At the r2SCAN level, a (110)-oriented CuLiO surface [I4/mmm, #139] shows a surface energy σ of 0.46 J m⁻².

At the r2SCAN level, half-Heusler ScNiSb [F-43m] shows an atomic volume of 18.7 Å³/atom.

According to r²SCAN+rVV10, Fe2CuP2N5 [Cmc2_1, #36] has an atomic volume of 10.0 Å³/atom.

According to r²SCAN+rVV10, La2SF4 [R-3m, #166] has a density of 5.73 g/cc and a cohesive energy of the solid of 6.24 eV per atom.